Simulation summary

Compound	Symmetry	System	measured	Theory	Remark	Result
Sb5Ti10V	C2, monoclinic	neutral vacancy on the Ti sublattice (v_Ti) (6-fold site), 32-atom supercell, referenced to the pure elements	-	MACE-MPA-0 (machine-learned potential)	-	formation energy 1.22 eV
Au3Pd2Sn2	C2/m, monoclinic	(001) surface plane, 7.7 Å thick layer	-	vdW-DF3-opt2	-	vacuum work function 4.66 eV
Ru2Ir2Co	R3m	-	-	DFT-PBEsol	-	volume per atom 13.1 Å³/atom
RaI4	P-1	(100) surface, 17.4 Å film	-	HISS	-	EA 3.80 eV
InMgScZn	F-43m, cubic	-	-	DFT (r2SCAN)	-	density of states N(E) averaged over approximately EF ± 0.2 eV 0.344 states/eV per atom; Fermi velocity averaged over the Fermi surface 5.697 10⁵ m/s
ordered In0.2Ga0.8As	I-4m2, tetragonal	(100) surface plane, 6.1 Å thick layer	In0.2Ga0.8As (alloy, F-43m): band gap = 1.13 eV (film, 300 K, direct, epitaxial single crystal on (100) GaAs, n = 1e17 to 1e18 cm-3, electroreflectance)	HISS+SOC	-	calculated smallest direct gap 1.536 eV
P3Sc4Se	Pm-3m, cubic	-	-	hybrid DFT (HSE06)	-	bulk modulus K 104 GPa
B-type scandia	-	Pt atom occupying a Sc lattice site (Pt_Sc) (site 3 of 3), on 1 of 12 sublattice sites	-	hybrid DFT (HSE06)	-	lattice parameter a 13.20 Å; unit cell dimension b 3.201 Å; cell parameter along the c axis 8.003 Å; ⟨dNN⟩ (dopant site, 6-fold coordination) 2.134 Å; ΔV_atom/V_atom 0.246 %
L12 GaPu3	-	(111) surface plane, 10.3 Å thick layer	-	DFT (LDA)	not the ground state	surface energy per unit area 1.43 J m-2
MgSn2	P-62m, hexagonal	Au atom occupying a Mg lattice site (Au_Mg), on 1 of 12 sublattice sites	-	DFT (r2SCAN)	-	density of states N(E) averaged over approximately EF ± 0.4 eV 0.444 states/eV per atom
WMoC2	Imm2	-	-	r2SCAN+rVV10	-	ΔEf -0.23 eV/atom
Cu4Pt5	I4/mmm, tetragonal	(100) surface plane, 16.1 Å thick layer	-	hybrid DFT (HSE06)	-	density of states N(E) averaged over approximately EF ± 0.2 eV 0.449 states/eV per atom
AuCuSr2	P21/m, monoclinic	Hf atom occupying a Sr lattice site (Hf_Sr) (next to 3 Au and 4 Cu), on 1 of 16 sublattice sites	-	hybrid DFT (HSE06)	-	substitution energy 1.81 eV
NbO4V	Pbcn, orthorhombic	(010) surface plane, 5.7 Å thick layer	-	WC	-	calculated VBM–CBM gap 0.00 eV
ordered HfTa0.5Nb1.5C3	P-3m1, trigonal	-	-	DFT-PBEsol	-	density of states N(E) averaged over approximately EF ± 0.4 eV 0.319 states/eV per atom
scheelite-type barium tungstate	I41/a, tetragonal	Cu atom occupying a W lattice site (Cu_W), dopant: Cu, 25%	-	DFT-PBEsol	doubtful: the cells may be in different spin or electronic states, so their differences needn't come from the stated change	total spin magnetic moment of the cell 1 μ_B; maximum local spin moment 0.277 μ_B
AlPd5Ta	P4/mmm, tetragonal	vanadium atom occupying a Ta lattice site, on 1 of 4 sublattice sites	-	PBEsol+DMFT	-	largest local d moment surviving at long times in the paramagnet 2.505 μ_B; largest unscreened (instantaneous) d-shell local moment 2.829 μ_B
PtS4Ti	P-3m1, trigonal	Rh atom occupying a Pt lattice site (Rh_Pt), on 1 of 6 sublattice sites	-	optB88-vdW	-	calculated gap between the highest occupied and lowest unoccupied levels 0.000 eV
CsCl-type plutonium monoselenide	-	neutral vacancy on the Pu sublattice (V_Pu), 32-atom supercell	-	DFT-PBEsol	-	average nearest-neighbor outward relaxation at the defect site 0.072 Å; largest displacement of a host atom 0.153 Å
Ni4Ru	Immm, orthorhombic	(001) surface plane, 12.4 Å thick layer	-	r2SCAN-L	doubtful: it includes the strain energy of another functional's geometry	surface energy per unit area 2.24 J m-2
GeHInSr	P3m1, trigonal	-	-	PET-OMAD-S+D3(BJ) (machine-learned potential)	-	Voigt–Reuss–Hill shear modulus 30.05 GPa; Hill Young's modulus EH 74.24 GPa; elastic constant C11 117.5 GPa; elastic constant C12 39.04 GPa; elastic constant C13 27.17 GPa; elastic constant C33 46.78 GPa
TiCoGeSi	Pmn21	(100) surface, 7.6 Å film	-	WC	doubtful: it includes the strain energy of another functional's geometry	surface energy per unit area 1.61 J m-2
AlMgNbRu	F-43m, cubic	-	-	WC	doubtful	hole effective mass (harmonic mean over directions) 0.362 m₀
ZrAlMoN3	I4mm	(110) surface, 6.5 Å film	-	DFT (r2SCAN)	-	vacuum work function 2.98 eV
CuNb2Zn3	P63/mmc, hexagonal	-	-	MACE-MPA-0 (machine-learned potential)	-	Voigt–Reuss–Hill shear modulus 62.43 GPa; Hill Young's modulus EH 163.3 GPa; elastic constant C11 217.2 GPa; elastic constant C12 104.4 GPa; elastic constant C13 102.3 GPa; elastic constant C33 222.6 GPa
InSSb	Cm, monoclinic	-	-	r2SCAN+D3(BJ)	-	electron band mass 0.22 m₀
AgCu3Ru2	Amm2, orthorhombic	(010) surface plane, 7.5 Å thick layer	-	DFT-PBEsol	-	average nearest-neighbour interatomic distance 2.409 Å; slab thickness between the outermost nuclei 6.409 Å; shortest interatomic contact 2.227 Å
β-MoNi4	-	(101) surface plane, 11.9 Å thick layer	-	HISS+SOC	doubtful: it includes the strain energy of another functional's geometry	surface energy per unit area 2.92 J m-2
AgO2Pd	C2/m, monoclinic	(100) surface plane, 11.5 Å thick layer	-	MACE-MPA-0 (machine-learned potential)	-	surface energy per unit area 0.89 J m-2
ordered Mg0.5Zn0.5Zr2	P4/mmm, tetragonal	-	-	DFT (r2SCAN)	doubtful: it relaxed to a cell whose proportions differ from the given one's by over 8%	bulk modulus K 80 GPa
AgCuIr4	Amm2, orthorhombic	-	-	r2SCAN+SOC	-	volume per atom 14.3 Å³/atom
Ag3Sr2Zn	Fmmm, orthorhombic	Mg atom occupying a Zn lattice site (Mg_Zn), on 1 of 6 sublattice sites	-	DFT (r2SCAN)	-	lattice parameter a 8.392 Å; unit cell dimension b 9.366 Å; cell parameter along the c axis 16.24 Å; ⟨dNN⟩ (dopant site, 3-fold coordination) 2.699 Å; ΔV_atom/V_atom 0.938 %